First-principles data

With DFT (r2SCAN), we obtain for a neutral Ga-site vacancy (site 3 of 3) in Co4 Ga5 Rh1 (space group P4/mmm) (40-atom supercell, elemental reference states) (remark: doubtful) a defect formation energy of 2.13 eV.

With DFT (PBEsol), we obtain for neutral antisite Ni on the Pt sublattice in Co2 Fe1 Ni4 Pt1 (space group P4mm) (32-atom supercell, elemental reference states) a defect formation energy of 0.31 eV.